DFT results

## barium silver phosphide BaAgP in #63
r²SCAN+rVV10 results
mean Bader basin volume V_Bader of Ba: 26.8 Å^3
mean Bader basin volume V_Bader of Ag: 24.8 Å^3
mean Bader basin volume V_Bader of P: 29.9 Å^3